Computed values

Within DFT-PBEsol, Ag solute at the Σ7(321)[-111] STGB of fcc Cu (one impurity atom per 0.96 nm²) (remark: only its sign in r2SCAN was checked against measurements) is found to have a solute-induced change in the work of separation per solute atom in the Rice-Wang model, solute staying where cleavage leaves it (negative = embrittling) of 0.00 eV.

Within r2SCAN+rVV10, Ti(NMe2)4 adsorbed on bare W(110) (coverage 0.88 × 10¹⁴ cm⁻², molecular state) (remark: at best metastable, as a reacted form is lower in r2SCAN+rVV10) is found to have a sum of the net atomic Bader charges over the adsorbate of -0.54 e and an adsorbate-induced work function change of -1.79 eV.

the reaction Ir(C2H4)2Cp(g) + 5/2 HCHO(g) → Ir(s) + 9/2 C2H4(g) + 5/2 CO(g) was studied in ωB97M-V with measured sublimation enthalpies (remark: this method missed its lab check), where its reaction enthalpy ΔH at T = 298 K equals 0.06 eV.

The removal of one surface atom as SiCl4(g) on Si0.5Ge0.5(100)-(2×1), initially with one H on each dimer atom, in which 6.5 H per nm² have been swapped for Cl (1.23 nm² surface cell) was studied in HSE06//r2SCAN+rVV10 (remark: not checked against measurements; an upper bound; one random arrangement of the alloy), where its removal energy at the easiest site found, with any ligands taken from the surface equals 2.82 eV.

Within transition-state theory on HSE06-D3(BJ)//r2SCAN+rVV10, the reaction Ru(tmm)(CO)3 → Ru(tmm)(CO)2* + CO (Ru(tmm)(CO)3 = tricarbonyl(trimethylenemethane)ruthenium) at a full inhibitor layer of HCOOH (bound by HCOOH + NH2* → CHO2* + NH3; 4.3 per nm²) on a-Si3N4 surface bearing 4.3 NH2 groups and 4.3 NH groups per nm² (supercell area 1.16 nm², p_gas = 10 Pa) (remark: not checked against measurements; its edge-sharing tetrahedra may be unusually reactive; one patch of a glass that a learned potential made; the slab has a lower form; with estimated vibrations) is found to have an Ea for desorption of the gaseous product (Arrhenius, 250 °C) of 0.24 eV and a log10 k_des (k_des in s⁻¹) for the gaseous product at 250 °C of 12.0.

Within ωB97X-D3(BJ), gaseous IrCp(CO)(NMe3)⁻ (doublet, in loosely held pieces, anion of: carbonyl(cyclopentadienyl)(trimethylamine)iridium) is found to have a minimum internuclear distance r_min(Ir–C) of 1.803 Å and a distance between Ir and N of 4.248 Å.

CH3I(ad) → CH3(ad) + I(ad) on β-Mo2N(001) (Mo/N-terminated) was studied in RPBE//rev-vdW-DF2 (remark: not checked against measurements), where its reaction energy relative to isolated adsorbed species, without coadsorbate interactions equals -1.66 eV.

The reaction Mg(C5H5)2(g) + NH2* → NH(MgC5H5)* + C5H6(g) (exchange with a surface group; the two bonds swap partners) at a surface Ga atom on H-terminated GaN(0001) apart from the reaction site (three-quarters of the surface atoms H-terminated, an adjacent Ga among them, A = 1.05 nm² per cell) was studied in transition-state theory on HSE06-D3(BJ)//r2SCAN+rVV10 (remark: not checked against measurements; the surface rearranged as it relaxed), where its log10 of the rate constant in s⁻¹ from an intermediate at 700 °C equals 3.6, its log10 of the rate constant in s⁻¹ from an intermediate at 900 °C equals 5.3 and its log10 of the rate constant in s⁻¹ from an intermediate at 1100 °C equals 6.6.

CHCHCHC adsorbed on I-precovered Rh(111) with 3.0 I atoms per nm² (surface cell area 1.01 nm²) was studied in rev-vdW-DF2, where its Bader net charge Q_ads equals -0.55 e, its change in work function due to adsorption equals -0.28 eV and its highest-frequency harmonic mode of the adsorbate equals 3060 1/cm.

Within DFT-r2SCAN, Ti-alloyed polar Pca2₁ ZrO2 with Ti on 6.25% of cation sites (zero stress, one Zr30Ti2O64 SQS supercell, best unconstrained minimum-energy path found for switching 32 f.u.) (remark: not checked against measurements; the saddle is unconfirmed) is found to have a ferroelectric switching barrier of 26.1 meV per formula unit.

Within transition-state theory on r2SCAN+rVV10, the reaction Mo(PhEt)2 → Mo(PhEt)* + PhEt* (Mo(PhEt)2 = bis(ethylbenzene)molybdenum) at a full inhibitor layer of acetylacetone (enol) (bound by Hacac → C5H7O2* + ½ H2; 3.3 per nm²) on bare Mo(110) surface (supercell area 1.54 nm², p_gas = 10 Pa) (remark: not checked against measurements; a structure isn't fully relaxed; from a constrained structure, not a true saddle; its electronic state is in doubt; the final products' energy is unknown; the inhibitors move aside, over an unknown barrier; with estimated vibrations) is found to have a common logarithm of the net per-site reaction rate in s⁻¹ at 150 °C, competition from other reactions ignored of -96.8, a common logarithm of the net per-site reaction rate in s⁻¹ at 250 °C, competition from other reactions ignored of -78.5 and a common logarithm of the net per-site reaction rate in s⁻¹ at 350 °C, competition from other reactions ignored of -66.0.

the electron-induced dipolar dissociation of gaseous SiH2Cl into Cl⁻ and SiH2⁺ was studied in PBE0-D3(BJ)//ωB97X-D3(BJ) (remark: not checked against measurements), where its 0 K thermochemical threshold energy equals 9.29 eV.